{"compound": "Na2CaOsO6", "space_group": "P21/c", "method": "r2SCAN shifted to the HSE06 gap", "calculated onset above band gap [eV]": 0.26, "onset of direct absorption at 10 per μm [eV]": 2.81, "direct absorption at 589 nm [per μm]": 0.00, "efficiency of an ideal solar cell 0.5 μm thick by direct absorption [%]": 11.6}
{"compound": "PbSc2Se4", "space_group": "Pnma", "method": "r2SCAN+rVV10", "distance to the next valence band [eV]": 0.00}